First-principles data

bare TiN(100), reaction [CH3O3S]* + Ru(tmm)(CO)3 → [CH3O3S]Ru(tmm)(CO)2* + CO (Ru(tmm)(CO)3 = tricarbonyl(trimethylenemethane)ruthenium) at a full inhibitor layer of methanesulfonic acid (bound by MeSO3H → CH3SO3* + ½ H2; 5.6 per nm²), 1.78 nm² cell | rev-vdW-DF2//r²SCAN+rVV10 (remark: not checked against measurements; its electronic state is in doubt) | activation energy from the adsorbed state 1.88 eV
dried amorphous SiO2, with strained, exposed Si and 1.4 free OH per nm², HfCl4 adsorbed on a full inhibitor layer of (dimethylamino)trimethylsilane (bound by SiMe3(NMe2) → SiC3H9* + C2H6N*; 0.7 per nm²), 1.45 nm² cell | r²SCAN+rVV10 (remark: one patch of a glass that a learned potential made; the slab has a lower form) | closest approach of the molecule's Cl to any surface H atom 2.42 Å | closest approach of the molecule's Hf to any surface O atom 2.29 Å | h(Hf) of the precursor above the uppermost heavy atom of the unperturbed layer -0.7 Å | sum of the Bader net atomic charges over the adsorbed molecule -0.04 e
amorphous Al2O3 with 7.2 OH per nm², diethylzinc adsorbed on a full inhibitor layer of aniline (bound by aniline + OH* → C6H6N* + H2O; 4.5 per nm²), 1.11 nm² cell | rev-vdW-DF2//r²SCAN+rVV10 (remark: not checked against measurements; one patch of a glass that a learned potential made; the slab has a lower form) | adsorption energy of the intact molecule, negative when bound -0.40 eV
m-HfO2(-111) with surface hydroxyls present as bridging OH (2.3 nm⁻²) and terminal OH (2.3 nm⁻²), reaction O-H* + HfCl4 → O-HfCl3* + HCl at a full inhibitor layer of (dimethylamino)trimethylsilane (bound by SiMe3(NMe2) + H* → SiC3H9* + C2H7N; 3.1 per nm²), A = 1.31 nm², P = 10 Pa | transition-state theory on rev-vdW-DF2//r²SCAN+rVV10 (remark: not checked against measurements; a higher saddle may lie on the way; an unconfirmed saddle; with estimated vibrations) | log10 of the rate constant from the adsorbed state in s⁻¹ at 250 °C -18.2
(0001)-oriented wurtzite ZnO with a hydroxyl-terminated surface carrying 5.6 bridged OH groups/nm², reaction O-H* + MoCl5 → O-MoCl4* + HCl, slab cell with a surface area of 1.08 nm² | rev-vdW-DF2//r²SCAN+rVV10 (remark: not checked against measurements; the polar slab has an unscreened field) | reaction energy from the separated reactants to the adsorbed products -2.81 eV | ΔE_rxn (separated reactants → separated products) -2.51 eV | reaction energy for desorption of the gaseous product 0.29 eV
bare W(110) surface, reaction HfCl4 → HfCl3* + Cl* at a full inhibitor layer of 1,2-ethanedithiol (bound by ethanedithiol → C2H5S2* + ½ H2; 3.4 per nm²), less one molecule per cell,, A = 1.48 nm², P = 10 Pa | transition-state theory on optB88-vdW//r²SCAN+rVV10 (remark: not checked against measurements; an unconfirmed saddle; the product can fall back, so it assumes a further step that takes 1 s; with estimated vibrations) | log10 of the site-normalised net rate (s⁻¹) at 150 °C, parallel reactions not considered -4.1 | log10 of the site-normalised net rate (s⁻¹) at 250 °C, parallel reactions not considered -3.2 | log10 of the site-normalised net rate (s⁻¹) at 350 °C, parallel reactions not considered -2.6
Cu2O(100) with 5.6 bridging OH per nm² (a model of copper's native oxide), carrying the product of O-H* + MoOCl4 → O-MoOCl3* + HCl, reaction MoOCl3* + H2 → MoHCl3(OH)*, 1.43 nm² cell, gas at 10 Pa | transition-state theory on rev-vdW-DF2//r²SCAN+rVV10 (remark: not checked against measurements; the precursor's own reaction is doubtful; with estimated vibrations) | log10 of the rate constant from the adsorbed state in s⁻¹ at 250 °C -4.9
amorphous WO3 with 4.1 OH per nm² (a model of tungsten's native oxide), reaction C5H13O3Si* + H* → C5H14O3Si at a full inhibitor layer of trimethoxy(propyl)silane (bound by Si(nPr)(OMe)3 + H* → SiC5H13O2* + CH4O; 2.0 per nm²), 1.46 nm² cell | transition-state theory on HSE06-D3(BJ)//r²SCAN+rVV10 (remark: r2SCAN+rVV10 missed its lab check on layers' densities and losses; one patch of a glass that a learned potential made; other bonds change too; the reference surface relaxed to a lower form) | Arrhenius activation energy for desorption of the gaseous product at 250 °C 1.64 eV | log10 of the desorption rate constant of the gaseous product in s⁻¹ at 250 °C 4.6
amorphous InGaZnO4 with 6.9 OH per 100 Å² of surface, reaction Hf(OtBu)4 → Hf(OtBu)3* + OtBu* (with one of the surface's OH pulled off it and onto the Hf in the product's settled form; Hf(OtBu)4 = tetrakis(tert-butoxo)hafnium), slab cell with a surface area of 2.33 nm² | r²SCAN+rVV10 (remark: this method missed its lab check on barriers; a lower path may exist; includes a rearrangement of the surface; one patch of a glass that a learned potential made; the adsorbed molecule has a nearly broken bond; the slab has a lower form) | activation energy from the adsorbed state 1.58 eV
model of the native oxide film on cobalt, wurtzite CoO(0001) with bridging OH at a surface density of 5.7 nm⁻², reaction Ru(tmm)(CO)3 → Ru(tmm)(CO)2* + CO (Ru(tmm)(CO)3 = tricarbonyl(trimethylenemethane)ruthenium) at a full inhibitor layer of (dimethylamino)trimethylsilane (bound by SiMe3(NMe2) + H* → SiC3H9* + C2H7N; 2.8 per nm²), slab cell with a surface area of 1.40 nm² | optB88-vdW//r²SCAN+rVV10 (remark: not checked against measurements; from a constrained structure, not a true saddle; this method nearly closes the oxide's gap) | ΔETS (vs. separated reactants) 3.07 eV | activation energy from the adsorbed state 3.57 eV | ΔETS, inhibited minus uninhibited surface, each at its best site 2.44 eV
bare Mo(110) surface, reaction MoO2Cl2 → MoOCl2* + O* at a full inhibitor layer of (dimethylamino)dimethyl(octyl)silane (bound by SiMe2(nOct)(NMe2) → SiC12H28N* + ½ H2; 2.6 per nm²), A = 1.54 nm², P = 10 Pa | transition-state theory on r²SCAN+rVV10 (remark: not checked against measurements; from a constrained structure, not a true saddle; other bonds change too; the adsorbed precursor is ionized, so this holds only at about one per cell; the top may be a constrained point on the way into the layer; with estimated vibrations) | log10 of the site-normalised net rate (s⁻¹) at 250 °C, parallel reactions not considered 3.8 | log10 of the site-normalised net rate (s⁻¹) at 400 °C, parallel reactions not considered 3.0 | log10 of the site-normalised net rate (s⁻¹) at 550 °C, parallel reactions not considered 2.4
hydroxylated monoclinic ZrO2(-111), with 4.5 bridging OH per nm², carrying the product of O-H* + Ru(EtCp)(NC4H4) → O-Ru(EtCp)* + pyrrole, reaction Ru(EtCp)* + H2 → RuH(EtCp)* + H* (with that H on an atom that held the fragment), slab cell with a surface area of 1.33 nm² | r²SCAN+rVV10 (remark: not checked against measurements; the precursor's own reaction is doubtful) | reaction energy from the separated reactants to the adsorbed products -0.87 eV
bare Ru(0001) surface, reaction C8H18O3P* + H2O → OctPO3H2 + OH* at a full inhibitor layer of octylphosphonic acid (bound by OctPO3H2 → PC8H18O3* + ½ H2; 5.7 per nm²), slab cell with a surface area of 1.57 nm² | RPBE//r²SCAN+rVV10 (remark: r2SCAN+rVV10 missed its lab check on layers' densities and losses; a higher saddle may lie on the way; other bonds change too) | ΔETS (vs. separated reactants) 2.17 eV
bare c-TaN(100) (distorted), reaction Ta(NMe2)5 → Ta(NMe2)4* + NMe2* (Ta(NMe2)5 = pentakis(dimethylamido)tantalum) at a full inhibitor layer of aniline (bound by aniline → C6H6N* + ½ H2; 3.9 per nm²), less one molecule per cell,, A = 1.54 nm², P = 10 Pa | transition-state theory on optB88-vdW//r²SCAN+rVV10 (remark: not checked against measurements; a product has no bond to the surface, and might desorb; from a constrained structure, not a true saddle; its electronic state is in doubt; the ideal slab's distortion is peculiar to this cell; with estimated vibrations) | common logarithm of the rate coefficient for the reverse process (per second) at 250 °C -2.7
bare Cu(111), reaction [C6H6N]* + Si2Cl6 → Cl* + [C6H6N]Si(SiCl3)Cl2 at a full inhibitor layer of aniline (bound by aniline → C6H6N* + ½ H2; 5.4 per nm²), 1.48 nm² cell | rev-vdW-DF2//r²SCAN+rVV10 (remark: not checked against measurements; a higher saddle may lie on the way; a surface atom is drawn up, over an unknown barrier; an inhibitor lifts off the surface, over an unknown barrier; an unconfirmed saddle) | ΔETS (vs. separated reactants) 1.22 eV | activation energy from the adsorbed state 1.56 eV
AlN(0001), with NH2 on three in four of the top Al atoms and NH3 on the rest, carrying the product of RuCpEt(CO)2 → Ru(C5H5)Et(CO)* + CO, reaction Ru(C5H5)Et(CO)* + H2 → Ru(C5H5)Et(CO)(H2) (which leaves the surface, with the co-reactant's H-H bond parted), A = 1.00 nm², P = 10 Pa | transition-state theory on r²SCAN+rVV10 (remark: not checked against measurements; the polar slab has an unscreened field; the precursor's own reaction is doubtful) | log10 of the pre-exponential factor for the reaction from the adsorbed state in s⁻¹ at 250 °C 12.4 | log10 of the rate constant from the adsorbed state in s⁻¹ at 250 °C 6.0
β-Si3N4(0001) with 6.0 OH and 6.0 NH per nm², carrying the product of O-H* + Ru(cymene)(chd) → O-Ru(cymene)(chd·H)*, reaction Ru(cymene)(chd·H)* + H2 → RuH(cymene)(chd·H)* + H* (with that H on an atom that held the fragment), A = 1.50 nm², P = 10 Pa | transition-state theory on HSE06-D3(BJ)//r²SCAN+rVV10 (remark: not checked against measurements; a lower path may exist; the slab has a lower form; with estimated vibrations) | log10 of the rate constant from the adsorbed state in s⁻¹ at 250 °C 2.1
(2×1)-reconstructed Si(100) with each dimer capped by one NH2 and one H (NH2 groups all on the same side of the row), methoxo(methyl)bis(methylcyclopentadienyl)hafnium adsorbed, A = 1.18 nm², P = 10 Pa | transition-state theory on optB88-vdW//r²SCAN+rVV10 (remark: not checked against measurements; crowded by its periodic images) | base-10 logarithm of the equilibrium fractional coverage of the intact adsorbate at 250 °C, without reactions -6.7
H-terminated Si0.5Ge0.5(100)-(2×1) with each dimer atom singly H-capped vs. non-crystalline SiO2 with 4.1 OH per nm², initial uptake of tetrakis(ethylmethylamido)hafnium with no inhibitor, P_prec = 10 Pa | transition-state theory on ωB97M-V//r²SCAN+rVV10 (no better than guessing on published processes) (remark: r2SCAN+rVV10 missed its lab check on sticking probabilities; first steps on ideal surfaces, not a film's selectivity; one patch of a glass that a learned potential made; the slab has a lower form; this approach missed its lab check on selectivity; uptake on SiO2 may be too high) | log10 of the uptake rate on SiGe:H relative to that on SiO2, 150 °C -2.3 | log10 of the uptake rate on SiGe:H relative to that on SiO2, 250 °C -3.1 | log10 of the uptake rate on SiGe:H relative to that on SiO2, 350 °C -3.6
bare Pt(111), H2 adsorbed on a full inhibitor layer of acetylacetone (enol) (bound by Hacac → C5H7O2* + ½ H2; 2.4 per nm²), 1.67 nm² cell, gas at 10 Pa | transition-state theory on r²SCAN+rVV10 (remark: this method missed its lab check on layers' densities and losses) | base-10 logarithm of the equilibrium fractional coverage of the intact adsorbate at 250 °C, without reactions -7.1
bare Rh(111) surface, reaction [C5H14NSi]* + Ru(EtCp)2 → EtCp* + [C5H14NSi]Ru(EtCp)* (Ru(EtCp)2 = bis(ethylcyclopentadienyl)ruthenium) at a full inhibitor layer of (dimethylamino)trimethylsilane (bound by SiMe3(NMe2) → SiC5H14N* + ½ H2; 2.0 per nm²), A = 0.99 nm², P = 10 Pa | transition-state theory on optB88-vdW//r²SCAN+rVV10 (remark: not checked against measurements; crowded by its periodic images; from a constrained structure, not a true saddle; its electronic state is in doubt; r2SCAN+rVV10's magnetism here may be an artefact; with estimated vibrations) | log10 of the rate constant from the adsorbed state in s⁻¹ at 250 °C -45.0
hexagonal La2O3(0001) surface with a hydroxyl density of 10.0 OH/nm², reaction O-H* + HfCl4 → O-HfCl3* + HCl, A = 1.20 nm², P = 10 Pa | transition-state theory on optB88-vdW//r²SCAN+rVV10 (remark: not checked against measurements; other bonds change too; the slab has a lower form; the surface has many forms, and lower ones may exist) | log10 of the desorption rate constant of the gaseous product in s⁻¹ at 250 °C 10.6
bare C54 TiSi2(001) surface, H2 adsorbed on a full inhibitor layer of acetic acid (bound by AcOH → C2H3O2* + H*; 3.2 per nm²), slab cell with a surface area of 1.57 nm² | r²SCAN+rVV10 (remark: this method missed its lab check on layers' densities and losses; the slab has a lower form) | adsorption energy of the intact molecule, negative when bound -0.09 eV
Si0.5Ge0.5(100)-(2×1), with one H on each dimer atom, reaction MoO2Cl2 → MoO2Cl* + Cl* (opening one of the surface's Si-Ge bonds), 1.22 nm² cell, gas at 10 Pa | transition-state theory on rev-vdW-DF2//r²SCAN+rVV10 (remark: this method missed its lab check on sticking probabilities; one random arrangement of the alloy; the product can fall back, so it assumes a further step that takes 1 s; with estimated vibrations) | log10 of the site-normalised net rate (s⁻¹) at 150 °C, parallel reactions not considered -13.5 | log10 of the site-normalised net rate (s⁻¹) at 250 °C, parallel reactions not considered -13.0 | log10 of the site-normalised net rate (s⁻¹) at 350 °C, parallel reactions not considered -13.1 | log10 of the site-normalised net rate (s⁻¹) at 450 °C, parallel reactions not considered -13.1
native oxide of molybdenum, modeled as amorphous MoO3 with 4.1 OH per nm², reaction O-H* + Hf(NMe2)4 → O-Hf(NMe2)3* + HNMe2 (Hf(NMe2)4 = tetrakis(dimethylamido)hafnium) at a full inhibitor layer of bis(dimethylamino)dimethylsilane (bound by SiMe2(NMe2)2 + H* → SiC4H12N* + C2H7N; 2.0 per nm²), less one molecule per cell,, A = 1.46 nm², P = 10 Pa | transition-state theory on HSE06-D3(BJ)//r²SCAN+rVV10 (remark: not checked against measurements; from a constrained structure, not a true saddle; its electronic state is in doubt; one patch of a glass that a learned potential made; with estimated vibrations) | Arrhenius activation energy of the reaction from the adsorbed state at 250 °C 0.48 eV | log10 of the rate constant from the adsorbed state in s⁻¹ at 250 °C 9.0 | common logarithm of the rate coefficient for the reverse process (per second) at 250 °C 0.3 | decadic logarithm of the reaction probability per incident molecule at 250 °C 0.0